Calculated properties

Calculations on a (10-10)-oriented surface of CuSe2 in P63/mmc (9.8 Å film) with DFT (LDA) (remark: doubtful: it includes the strain energy of another functional's geometry) yield a specific surface energy of 0.36 J/m2.
With r2SCAN+SOC, we obtain for a (100)-oriented surface of RhAu3Cu4 in C2/m (6.0 Å film) (remark: doubtful: it includes the strain energy of another functional's geometry) a specific surface energy of 1.61 J/m2.
With WC, we obtain for the (100) surface of HfO2 in P42/nmc (3.6 Å film) (remark: doubtful: it includes the strain energy of another functional's geometry) a specific surface energy of 1.01 J/m2.
With DFT (r2SCAN), we obtain for a (110)-oriented surface of Nb4VMn5 in P4/mmm (4.2 Å film) (remark: doubtful) a specific surface energy of 2.08 J/m2.
With DFT (r2SCAN), we obtain for a (010)-oriented surface of Hf2TiMoN2 in Amm2 (14.9 Å film) a specific surface energy of 2.60 J/m2.
With DFT (LDA), we obtain for a (110)-oriented surface of Ti2WAl in P4/mmm (11.4 Å film) (remark: doubtful: it includes the strain energy of another functional's geometry) a specific surface energy of 2.48 J/m2.
With DFT (r2SCAN), we obtain for a (001)-oriented surface of Ta2Mo2C3 in C2/m (5.2 Å film) a specific surface energy of 2.32 J/m2.
With DFT (r2SCAN), we obtain for the (100) surface of YNiGe2 in Cmcm (6.1 Å film) a specific surface energy of 1.40 J/m2.
With hybrid DFT (HSE06), we obtain for a (110)-oriented surface of Ca2LaCu4Ga2 in C2/m (7.8 Å film) (remark: doubtful: it includes the strain energy of another functional's geometry) a specific surface energy of 1.06 J/m2.
Calculations on a (10-10)-oriented surface of CoAl3 in P-3m1 (14.6 Å film) with BLYP (remark: doubtful: it includes the strain energy of another functional's geometry) yield a specific surface energy of 0.41 J/m2.
Calculations on a (110)-oriented surface of TaW2Mo4 in I4mm (6.7 Å film) with hybrid DFT (HSE06) (remark: doubtful: it includes the strain energy of another functional's geometry) yield a specific surface energy of 3.53 J/m2.
With hybrid DFT (HSE06), we obtain for a (11-20)-oriented surface of PtSbSe in P3m1 (15.5 Å film) (remark: doubtful: it includes the strain energy of another functional's geometry) a specific surface energy of 0.70 J/m2.
Calculations on the (100) surface of Ir8Rh in I4/mmm (16.2 Å film) with DFT (r2SCAN) yield a specific surface energy of 3.23 J/m2.
With r2SCAN+D3(BJ), we obtain for a (100)-oriented surface of CuNb2O6 in P-1 (3.6 Å film) (remark: not the ground state; doubtful: it includes the strain energy of another functional's geometry) a specific surface energy of 0.80 J/m2.
Calculations on a (100)-oriented surface of Ta6VFe in I4/mmm (4.5 Å film) with PET-OMat-S (machine-learned potential) yield a specific surface energy of 2.26 J/m2.
With DFT (PBEsol), we obtain for a (001)-oriented surface of orthorhombic FeB4 (6.0 Å film) a specific surface energy of 2.86 J/m2.